Task: estimate the r2SCAN+rVV10 result for ordered RbI₀.₆₂₅Br₀.₃₇₅ (R-3m).
Answer: avg. Bader vol. (Rb) 30.4 Å3, avg. Bader vol. (I) 63.0 Å3 and avg. Bader vol. (Br) 51.1 Å3

Task: estimate the r2SCAN+U result for SrCuPdF₆ (C2).
Answer: avg. Bader vol. (Sr) 17.8 Å3, avg. Bader vol. (Cu) 8.7 Å3, avg. Bader vol. (Pd) 15.1 Å3 and avg. Bader vol. (F) 15.5 Å3

Task: estimate the r2SCAN result for ordered Cu₃Ge₀.₅Si₀.₅ (P4/mmm).
Answer: avg. Bader vol. (Cu) 11.3 Å3, avg. Bader vol. (Ge) 14.9 Å3 and avg. Bader vol. (Si) 13.4 Å3

Task: estimate the r2SCAN result for Ti₆O (Cmmm).
Answer: avg. Bader vol. (Ti) 15.6 Å3 and avg. Bader vol. (O) 9.8 Å3

Task: estimate the r2SCAN result for In₄GaSn₄ (P2/m).
Answer: avg. Bader vol. (In) 25.3 Å3, avg. Bader vol. (Ga) 21.7 Å3 and avg. Bader vol. (Sn) 28.0 Å3

Q: What does r2SCAN give for CsNbF6 (R-3)?
A: The avg. Bader vol. (Cs) is 35.6 Å3, the avg. Bader vol. (Nb) is 8.5 Å3 and the avg. Bader vol. (F) is 16.8 Å3.

Q: What does r2SCAN give for PtCu₂Au (Fm-3m)?
A: The avg. Bader vol. (Pt) is 17.8 Å3, the avg. Bader vol. (Cu) is 10.2 Å3 and the avg. Bader vol. (Au) is 17.2 Å3.

Task: estimate the r2SCAN result for FePS (Pmn2₁).
Answer: avg. Bader vol. (Fe) 9.4 Å3, avg. Bader vol. (P) 14.6 Å3 and avg. Bader vol. (S) 16.2 Å3

Q: What does r2SCAN give for Y₈NSe₄S₃ (R-3m)?
A: The avg. Bader vol. (Y) is 15.6 Å3, the avg. Bader vol. (N) is 18.7 Å3, the avg. Bader vol. (Se) is 31.2 Å3 and the avg. Bader vol. (S) is 26.6 Å3.

Q: What does r2SCAN+U give for YMo₂F₁₁ (Ibam)?
A: The avg. Bader vol. (Y) is 11.8 Å3, the avg. Bader vol. (Mo) is 10.4 Å3 and the avg. Bader vol. (F) is 13.7 Å3.

Q: What does r2SCAN+rVV10 give for CoPd3Te8 (C2/m)?
A: The avg. Bader vol. (Co) is 12.3 Å3, the avg. Bader vol. (Pd) is 18.3 Å3 and the avg. Bader vol. (Te) is 27.6 Å3.

Task: estimate the r2SCAN result for SrRu₃O₁₂ (R3c).
Answer: avg. Bader vol. (Sr) 16.2 Å3, avg. Bader vol. (Ru) 12.1 Å3 and avg. Bader vol. (O) 18.5 Å3

Q: What does r2SCAN+rVV10 give for Rb₂MgNp₂Se₆ (C2/m)?
A: The avg. Bader vol. (Rb) is 29.2 Å3, the avg. Bader vol. (Mg) is 6.5 Å3, the avg. Bader vol. (Np) is 20.2 Å3 and the avg. Bader vol. (Se) is 38.5 Å3.

Task: estimate the r2SCAN result for Pa₆C₅H (C2/m).
Answer: avg. Bader vol. (Pa) 19.5 Å3, avg. Bader vol. (C) 13.5 Å3 and avg. Bader vol. (H) 6.7 Å3

Task: estimate the r2SCAN+rVV10 result for Hg₂Sb₃Br (C2/c).
Answer: avg. Bader vol. (Hg) 28.7 Å3, avg. Bader vol. (Sb) 31.4 Å3 and avg. Bader vol. (Br) 36.3 Å3

Task: estimate the r2SCAN result for Fe₃Ni₄ (Immm).
Answer: avg. Bader vol. (Fe) 10.6 Å3 and avg. Bader vol. (Ni) 11.5 Å3

Task: estimate the r2SCAN result for Ti₆VTe₂ (P-62m).
Answer: avg. Bader vol. (Ti) 13.5 Å3, avg. Bader vol. (V) 22.2 Å3 and avg. Bader vol. (Te) 29.2 Å3

Task: estimate the r2SCAN result for V₁₂Al₃As (Pmmm).
Answer: avg. Bader vol. (V) 12.9 Å3, avg. Bader vol. (Al) 14.8 Å3 and avg. Bader vol. (As) 19.1 Å3

Task: estimate the r2SCAN result for C40 HfSn₂.
Answer: avg. Bader vol. (Hf) 16.9 Å3 and avg. Bader vol. (Sn) 25.0 Å3

Q: What does r2SCAN give for Tb₂OSeF₂ (P6₃/m)?
A: The avg. Bader vol. (Tb) is 14.1 Å3, the avg. Bader vol. (O) is 12.0 Å3, the avg. Bader vol. (Se) is 29.6 Å3 and the avg. Bader vol. (F) is 12.5 Å3.

Task: estimate the r2SCAN result for CaMg₂Pd₂ (I4/mmm).
Answer: avg. Bader vol. (Ca) 15.0 Å3, avg. Bader vol. (Mg) 7.2 Å3 and avg. Bader vol. (Pd) 37.4 Å3

Q: What does r2SCAN+rVV10 give for KNa₂BiBr₆ (R3)?
A: The avg. Bader vol. (K) is 21.9 Å3, the avg. Bader vol. (Na) is 9.6 Å3, the avg. Bader vol. (Bi) is 22.4 Å3 and the avg. Bader vol. (Br) is 42.9 Å3.

Q: What does r2SCAN give for WAlB MAB phase?
A: The avg. Bader vol. (W) is 18.4 Å3, the avg. Bader vol. (Al) is 7.5 Å3 and the avg. Bader vol. (B) is 8.7 Å3.

Q: What does r2SCAN give for La₂Pt₇ (R-3m)?
A: The avg. Bader vol. (La) is 19.9 Å3 and the avg. Bader vol. (Pt) is 18.9 Å3.

Q: What does r2SCAN+U give for Ca2TiTaO6 (C2/m)?
A: The avg. Bader vol. (Ca) is 11.9 Å3, the avg. Bader vol. (Ti) is 7.9 Å3, the avg. Bader vol. (Ta) is 8.8 Å3 and the avg. Bader vol. (O) is 13.2 Å3.

Task: estimate the r2SCAN result for Hf₄In₂CP (P-3m1).
Answer: avg. Bader vol. (Hf) 15.1 Å3, avg. Bader vol. (In) 28.3 Å3, avg. Bader vol. (C) 15.1 Å3 and avg. Bader vol. (P) 20.2 Å3

Task: estimate the r2SCAN result for Sc₅Pd₂In₄ (Pbam).
Answer: avg. Bader vol. (Sc) 12.4 Å3, avg. Bader vol. (Pd) 24.9 Å3 and avg. Bader vol. (In) 29.1 Å3

Q: What does r2SCAN give for Pd₆ZnSi (I4/mmm)?
A: The avg. Bader vol. (Pd) is 15.6 Å3, the avg. Bader vol. (Zn) is 9.6 Å3 and the avg. Bader vol. (Si) is 10.7 Å3.

Q: What does r2SCAN+rVV10 give for BaPtAs (P-6m2)?
A: The avg. Bader vol. (Ba) is 25.8 Å3, the avg. Bader vol. (Pt) is 27.0 Å3 and the avg. Bader vol. (As) is 24.1 Å3.

Task: estimate the r2SCAN+rVV10 result for C8H7NdO9 (P-1).
Answer: avg. Bader vol. (Nd) 15.7 Å3, avg. Bader vol. (H) 4.0 Å3, avg. Bader vol. (C) 6.2 Å3 and avg. Bader vol. (O) 15.3 Å3

Q: What does r2SCAN give for Zr₂Fe₃Ni (P6₃/mmc)?
A: The avg. Bader vol. (Zr) is 14.3 Å3, the avg. Bader vol. (Fe) is 14.5 Å3 and the avg. Bader vol. (Ni) is 15.2 Å3.

Task: estimate the r2SCAN result for LiHfPd₆ (P4/mmm).
Answer: avg. Bader vol. (Li) 3.3 Å3, avg. Bader vol. (Hf) 12.1 Å3 and avg. Bader vol. (Pd) 17.7 Å3